r²SCAN predicts that an O atom (neighbours Ga at 1.82 Å (which has 4 O), Zn at 1.91 Å (4 O), Zn at 2.01 Å (4 O); 3.04 Å from the defect) at an O vacancy holding one H (charge +1; as H on metal; the missing O was bonded to 1 Ga and 3 Zn; nearest metals Zn at 1.8 Å, Zn at 1.9 Å, Zn at 2.6 Å, Ga at 3.0 Å and In at 3.4 Å) in amorphous InGaZnO4 (remark: such values missed their lab check; a learned potential made the glass) has a quadrupole coupling C_Q of ¹⁷O of 4.75 MHz and a field-gradient asymmetry η of 0.78.